{"formula": "thortveitite-type Ge2O7Sc2", "case": "under an applied pressure of 6 GPa", "xc": "rigid-ion Morse (force field)", "cell volume per atom [Å³/atom]": 12}